{"formula": "InGaZnO4", "sg": "P2/m", "case": "Li on Zn's site next to interstitial F, Ga and Zn ordered in rows, charge -1, spin 1/2, about C1 symmetry, nucleus: Ga with 1 F at 1.87 Å and 5 O at 1.90 to 2.14 Å, 2.14 Å from the atom with the most spin", "xc": "hybrid DFT (HSE06)", "remark": "the isotropic part lacks core polarization", "gallium-69 hyperfine parameter along the principal axis of weakest coupling [MHz]": -39.0, "middle principal value of A(⁶⁹Ga) by magnitude [MHz]": -41.2, "largest-magnitude principal value of the ⁶⁹Ga hyperfine tensor [MHz]": -41.7}
{"formula": "β-gallium oxide", "case": "Va_Ga–Ti_Ga center, charge +1, spin 1/2, on the Ga site with 4 O at a mean 1.84 Å and the Ga site with 4 O at a mean 1.84 Å, about C2 symmetry, nucleus: Ga with 4 O at 1.82 to 1.87 Å, 3.53 Å from the atom with the most spin, mean of 2 alike", "xc": "hybrid DFT (HSE06)", "remark": "the ground state is unsure; may be spin-contaminated; the isotropic part lacks core polarization", "gallium-69 hyperfine parameter along the principal axis of weakest coupling [MHz]": 47.2, "middle principal value of A(⁶⁹Ga) by magnitude [MHz]": 49.9, "largest-magnitude principal value of the ⁶⁹Ga hyperfine tensor [MHz]": 51.7}
{"formula": "GaN (gallium nitride)", "case": "Pt_i, charge +1, spin 1/2, about C1 symmetry, nucleus: Ga with 4 N at 1.89 to 2.05 Å and 1 Pt at 2.48 Å, 2.48 Å from the atom with the most spin", "xc": "hybrid DFT (HSE06)", "remark": "the isotropic part lacks core polarization", "gallium-69 hyperfine parameter along the principal axis of weakest coupling [MHz]": -92.6, "middle principal value of A(⁶⁹Ga) by magnitude [MHz]": -97.5, "largest-magnitude principal value of the ⁶⁹Ga hyperfine tensor [MHz]": -103}